Computed values

Calculations on W2MoCrN4 in P-3m1, no. 164 (ε_[11-20] = -0.75%, uniaxial) with DFT (LDA) (remark: doubtful) yield a near-Fermi-level density of states (DOS, window half-width ≈ 0.2 eV) of 0.443 states/eV per atom, an energy difference ΔE with respect to the unstrained lattice of 0.961 meV per atom and a uniaxial tensile stress (negative in compression) of -4.593 GPa.
Calculations on VSSe in P-6m2 (-1% biaxial strain in the (0001) plane) with DFT (LDA) yield a magnetic moment per atom of 0.13 μB/atom.